We ran hybrid DFT (HSE06) on MgNb2O6 (magnesium metaniobate) (No. 162) (remark: doubtful) and found that its hole eff. mass (directional harmonic avg.) is 1.679 m₀.